DFT results

HSE06@PBE predicts that SnHfO4 in I41/a has a computed band gap of 4.84 eV. AM05 gives scandium fluoride in Pnma (constrained to the YF$_{3}$ lattice) a computed smallest direct gap of 5.380 eV.